Simulation summary

PET-OMat-S (machine-learned potential) predicts that ScNiSn in P63mc (remark: without LO-TO splitting) has a top zone-centre optical mode of 247 cm^-1. DFT (r2SCAN) predicts that In4GaP4As in Imm2 has a formation energy from the elements of -0.38 eV atom⁻¹.